zinc-blende HgSe | r2SCANh | calculated band gap 0.3 eV; vs measured: band gap = 0.0 eV (zero-gap material)
(11-20) trigonal GaBP2 surface (P3m1), 7.0 Å thick film | SCAN | electron affinity 4.2 eV